Computed values

When fluorine substituting for oxygen in amorphous InGaZnO₄ with a low density of 4.75 g/cm³ (oxygen position formerly bound to one gallium (1.82 Å) and two indium atoms (2.07, 2.17 Å)) is calculated with r²SCAN (remark: a learned potential made the glass; not checked against measurements; one site in one model; in a larger cell the conduction band may take its electrons), the (+/−) thermodynamic transition level below the conduction band edge is -0.19 eV.